Simulation summary

crystal & space group & system & method & remark & formation energy from the elements [eV atom⁻¹] & measured \\
\hline
WMoN2 & P-3m1 & - & DFT (PBEsol) & - & -0.53 & - \\
PbCdTe2 & R-3m & - & DFT (PBE) & - & -0.34 & - \\
TiSiC2 & R3m & - & r2SCAN meta-GGA & doubtful: it includes the strain energy of another functional's geometry & -0.23 & - \\
Cs2PbSe3 & Cmcm & - & DFT (PBE) & doubtful: it includes the strain energy of another functional's geometry & -0.83 & - \\
HfZrTaN3 & P3m1 & - & DFT (PBE) & - & -1.46 & - \\
Na6SiTe & Pmmm & - & DFT (PBEsol) & - & -0.17 & - \\
GaNbS2Se2 & Pm & - & PET-OMat-S (machine-learned potential) & doubtful: it includes the strain energy of another functional's geometry & -0.58 & - \\
InGa4P5 & I-4m2 & - & revPBE+D3(BJ) & - & -0.35 & - \\
Bi2PbHfO6 & Pmm2 & - & DFT (PBEsol) & - & -1.75 & - \\
Pb2Ge3Si3 & Cm & - & DFT (PBE) & doubtful: it includes the strain energy of another functional's geometry & 0.22 & - \\
delta-tantalum nitride & Fm-3m & - & DFT (PBEsol) & - & -1.05 & TaN (phase not stated): formation enthalpy -252.4 kJ/mol (298 K) \\
MgGeSb2 & R3m & - & MACE-MPA-0 (machine-learned potential) & - & 0.00 & - \\
SrPbZrHfO6 & I-4 & - & MACE-MPA-0 (machine-learned potential) & - & -3.07 & - \\
Lu3ZrP4 & Pm-3m & - & r2SCAN meta-GGA & - & -1.74 & - \\
AgAl & P-6m2 & - & DFT (PBE) & - & -0.05 & - \\
BiMn2SbO6 & R3 & spins ferromagnetic & DFT (PBEsol) & - & -1.49 & - \\